TiGe2TaO6 (space group Fm-3m), at 8 GPa / DFT-PBE / DOS within ~0.2 eV of EF 0.418 states/eV per atom
Co2Rh (space group C2/m, No. 12), ε_[010] = -2%, uniaxial / DFT-PBEsol / DOS within ~0.2 eV of EF 1.464 states/eV per atom / spin polarization near the Fermi level -18.49 % / highest spin magnetic moment among all atomic sites 1.701 μB / strain-induced change in total energy 5.038 meV atom⁻¹ / axial stress under uniaxial loading (tensile positive) -7.096 GPa
N3Nb2Ta (space group P-3m1, No. 164) / AM05 / DOS within ~0.2 eV of EF 0.451 states/eV per atom
MnFe3 (space group P4/mmm), +1% biaxial strain in the (110) plane / RPBE / DOS within ~0.2 eV of EF 1.116 states/eV per atom / mean Fermi speed 2.644 10⁵ m/s / spin polarization near the Fermi level 50.51 % / highest spin magnetic moment among all atomic sites 2.209 μB / strain-induced change in total energy 1.252 meV atom⁻¹ / mean in-plane stress σ∥ (positive = tensile) 2.128 GPa